Computed values

crystal; space group; system; theory; remark; density of states within about 0.2 eV of the Fermi level [states/eV per atom]; spin polarisation near the Fermi level [%]; largest spin moment on one atom [μB]
tetragonal VCr2Mn(100) surface; I4/mmm; film thickness 6.0 Å; r²SCAN; doubtful; 0.727; -17.60; 2.914